{"compound": "Rh2AgGe", "space_group": "P4/mmm", "method": "PET-OMat-S (machine-learned potential)", "remark": "without LO-TO splitting", "highest optical phonon frequency at Γ [1/cm]": 252}
{"compound": "TiTa2Mn3", "space_group": "P4/mmm", "method": "r²SCAN", "lowest q = 0 optical phonon frequency ν_opt (minus sign if imaginary) [1/cm]": 83.44}
{"compound": "Co2AlSi2", "space_group": "P-3m1, No. 164", "system": "+1.5% biaxial strain in the (10-10) plane", "method": "r²SCAN", "density of states N(E) averaged over approximately E_F ± 0.2 eV [states/eV per atom]": 0.286, "strain-induced change in total energy [meV/atom]": 7.228, "half-trace of the in-plane stress tensor (compression negative) [GPa]": 6.227}
{"compound": "KO2Cl", "space_group": "C2/c, No. 15", "method": "PBEsol", "remark": "doubtful", "harmonic mean of the directional hole effective masses [m_e]": 4.222}